Task: estimate the r2SCAN meta-GGA result for the (10-10) face of hexagonal hafnium zirconium nitride (Hf5ZrN6) (P-62m, #189) (14.2 Å thin film) (remark: doubtful: it includes the strain energy of another functional's geometry).
Answer: surface energy 2.70 J/m2

Q: What does DFT (PBE) give for the (110) face of cubic V (Im-3m, #229) (12.6 Å thin film)?
A: The work function is 4.76 eV.
As measured, V (bcc, Im-3m) has a work function of 4.11 eV (photoelectric).

Q: What does PET-OMat-S (machine-learned potential) give for Mn substituting for Ni in Co3Ni2Si10 (P-1) (1 in 4)?
A: The substitution energy is 1.09 eV.

Q: What does HSE06@PBE give for the (100) face of tetragonal hafnium oxide (HfO2) (P42/nmc, #137) (3.6 Å thin film)?
A: The electron affinity is 1.69 eV.
Experiment gives HfO2 (phase not stated) an electron affinity of 2.7 eV.

Task: estimate the DFT-LDA result for the (010) face of monoclinic intermetallic FeCo2Pt (C2/m, #12) (6.4 Å thin film).
Answer: work function 4.91 eV

Q: What does DFT (PBEsol) give for a neutral Al vacancy in 2H-AlN (36-atom host supercell, N-rich regime)?
A: The formation energy is 6.57 eV.

Task: estimate the PW91 result for the (100) face of monoclinic ordered Hf0.5Ti0.5O2 (C2/m, #12) (10.0 Å thin film).
Answer: ionization potential 6.06 eV

Q: What does DFT (PBE) give for the (110) face of orthorhombic ordered CuIn0.5Al1.5 (Fmm2, #42) (6.6 Å thin film)?
A: The surface energy is 0.84 J/m2.